Computed values

At the DFT-HSE06 level, Cs2Li2Ge4Ta2O15 in R32 shows a calculated direct gap Eg^dir of 5.04 eV. According to DFT-HSE06, NaLiZnSnS4 in I-4 has a calculated direct gap Eg^dir of 2.76 eV. According to DFT-HSE06, In2W3O12 in Ia-3d has a calculated direct gap Eg^dir of 5.81 eV. According to DFT-HSE06, Cu3Zn2TaO6 in C2/m has a calculated direct gap Eg^dir of 2.95 eV and a calculated Eg^SOC of 2.93 eV. At the DFT-HSE06 level, Ba3AlTe4Br in I4/mcm shows a calculated direct gap Eg^dir of 2.68 eV and a calculated Eg^SOC of 2.54 eV. At the DFT-HSE06 level, CaAlGeN3 in Cc shows a calculated direct gap Eg^dir of 4.12 eV. According to DFT-HSE06, CaCdTeO5 in C2 has a calculated direct gap Eg^dir of 3.19 eV. According to DFT-HSE06, LuZnBe(PO4)F4 in Pmma has a calculated direct gap Eg^dir of 6.61 eV. At the DFT-HSE06 level, BaSrCa5Bi2SiO6 in Fmm2 shows a calculated direct gap Eg^dir of 1.51 eV. According to DFT-HSE06, Ca2NbSbO7 in Ima2 has a calculated direct gap Eg^dir of 2.79 eV. At the DFT-HSE06 level, Ag3InF6 in P42/mcm shows a calculated direct gap Eg^dir of 2.26 eV. At the DFT-HSE06 level, Cu2Mg8S9 in P-31m shows a calculated direct gap Eg^dir of 3.58 eV.